Simulation summary

We ran r²SCAN+rVV10 on the reaction RuO4 → RuO2* + O* + O* (in which further bonds part too) on clean TiN(100) (1.16 nm² cell) (remark: other bonds change too) and found that its Bader charge of the reacting Ti atom at the transition state is 1.93 e, its Bader charge of the reacting Ru atom at the transition state is 1.09 e and its Bader charge of the reacting O atom at the transition state is -1.07 e.
When the gas-phase reaction ScCp2I → ScCp2 + I is calculated with r²SCAN-D4//PBE0-D3(BJ) (remark: not checked against measurements), the bond dissociation enthalpy at 298 K is 349.9 kJ/mol.
We ran rev-vdW-DF2 on WF₆ on unpassivated, bare Co(0001) (coverage 1.19 per nm², intact) (remark: the same calculation in r2SCAN+rVV10 missed its lab check; partly dissociated, with a bond stretched by over 18%) and found that its adsorption energy (negative if bound) is -0.26 eV.
When strontium- and tin-codoped wurtzite GaN, with 12.5% and 12.5% of cation sites occupied, respectively (stress-free, one quasi-random Ga36Sr6Sn6N48 cell) is calculated with r²SCAN+rVV10 (remark: not checked against measurements; the gap is narrow, which makes responses unsure), the static permittivity perpendicular to c (at fixed strain) is 11.45 and the static permittivity along c (at fixed strain) is 12.42.
When the [VO₂(C₃H₄O₄)(H₂O)₃]⁺ cation in water (octahedral, singlet, ligand bound by 1 carboxyl O, protonated at carboxyl O ×2; ligand, in any protonation state: malonate) is calculated with B3LYP-D4/C-PCM with 12 explicit outer waters, the mean bond length from V to the ligand's carboxyl O is 2.282 Å, the mean bond length from V to oxo is 1.614 Å, the mean bond length from V to water is 2.098 Å, the number of hydrogen bonds donated to the outer waters is 6 and the number of hydrogen bonds accepted from the outer waters is 4.
We ran r2SCAN on Ge diffusion via vacancies in RuAl (Pm-3m, #221) (on Al's site, paired with a vacancy of Al) (remark: not checked against measurements; a structure wasn't relaxed in its final electronic state; the vacancy wasn't relaxed in its final electronic state) and found that its solute-vacancy binding energy (positive if they attract) is 0.12 eV.
When hexafluorobutadiene adsorbed on a free monolayer of h-BN (coverage 0.74 per nm², intact) is calculated with r²SCAN+rVV10, the shortest nonbonded distance from adsorbate C to surface B is 3.17 Å.
When the reaction Al* + 3 HCl(g) + pyridine(g) → Al vacancy holding 3 H + AlCl3(py)(g) (py = pyridine) at a top Al atom (originally bonded to 3 O) on clean a-Al₂O₃ (1.11 nm² cell) is calculated with HSE06-D3(BJ)//r²SCAN+rVV10 (remark: not checked against measurements; one patch of a glass that a learned potential made), the overall reaction energy per atom removed is -3.84 eV.
We ran HSE06 on hydrogen interstitial near the heterointerface of an amorphous HfO₂ film on amorphous InGaZnO₄ (5.4 Å into the amorphous InGaZnO4 from interface 2, bonded to 1 O at charge +1, bonded to 1 O at charge -1) (remark: one site in one model; one charge is only metastable; the glass itself may hold the carrier; the H stays a proton, with its electrons on the stack's own atoms; its depth differs with its charge; this method missed its lab check) and found that its transition level above valence band of amorphous InGaZnO4 (+1/-1) is 3.25 eV, its transition level below conduction band of amorphous InGaZnO4 (+1/-1) is -0.63 eV, its transition level above valence band of amorphous HfO2 (+1/-1) is 2.70 eV and its transition level below conduction band of amorphous HfO2 (+1/-1) is 2.86 eV.
When the band of the O-H stretch of OH bonded to Hf (one mode per cell) at the reacting site before the step O-H* + Hf(OMe)4 → O-Hf(OMe)3* + MeOH on hydroxylated (-111) surface of monoclinic HfO₂ with 2.3 terminal OH/nm² and 2.3 bridging OH/nm² (1.3 nm² cell) is calculated with PBEsol, the mean length of the stretching bonds is 0.972 Å.
When gas-phase abstraction from Al(CH₃)₃ by atomic hydrogen to form Al(CH₂)(CH₃)₂ and H₂ is calculated with r²SCAN-D4//ωB97X-D3(BJ) (remark: the same calculation in ωB97M-V missed its lab check on activation energies), the activation enthalpy at 298 K (from separated reactants, doublet path) is -0.6 kJ/mol.
We ran CCSD(T)//ωB97X-D3(BJ) on gaseous PCl5 (name: phosphorus pentachloride) and found that its vertical ionization energy is 10.95 eV.
When a surface Co atom (bonded to 7 Si, and to Hf of the adsorbate; 0.5 Å below the adsorbate-free surface's top heavy atom) beside intact adsorbed HfCl4 on clean CoSi₂(111) surface with Si–Co–Si trilayer termination (coverage 0.91 per nm²) is calculated with r²SCAN ΔSCF on r²SCAN+rVV10 geometries (remark: its lab check passed, but had no case like this; at best metastable, as a reacted form is lower), the core-level Co 2p3/2 binding-energy shift (relative to the substrate's own line) is 0.19 eV, the initial-state part of the Co 2p3/2 shift (relative to the substrate's own line) is 0.31 eV and the final-state (screening) part of the Co 2p3/2 shift (relative to the substrate's own line) is -0.12 eV.
We ran optB88-vdW//rev-vdW-DF2 on the elementary step MoBr₄* + SiI₃* → MoBr₃* + SiBrI₃* on Si-terminated Mo₃Si(110) (remark: the same calculation in rev-vdW-DF2 missed its lab check) and found that its activation barrier from the separately adsorbed reactants is 1.01 eV.
When the Mo vacancy on Al-terminated A15 Mo3Al(111) (ideal cut, lowest-energy termination) is calculated with RPBE (remark: not checked against measurements; its lowest form is Al vacancy plus 2 × Al on Mo's site plus Mo on Al's site; uses lower magnetic states in which it wasn't relaxed; this ideal face wouldn't be stable in equilibrium), the effective formation energy (against the bulk, stoichiometric crystal at 300 °C) is -0.48 eV.
We ran r²SCAN+rVV10 on the reaction SiH3CH3(g) → SiH2CH3* + H* (dissociative adsorption) at the two atoms of one dimer (bare Si and bare Si) on otherwise Cl-covered Si(001)-2×1 (2.36 nm² cell) and found that its Si-Si distance at the transition state (a bond that the reaction forms) is 2.86 Å, its H-Si distance at the transition state (a bond that the reaction forms) is 1.56 Å, its Si-H distance at the transition state (a bond that the reaction breaks) is 1.83 Å and its lower bound on the transition state's imaginary frequency is 200 cm-1.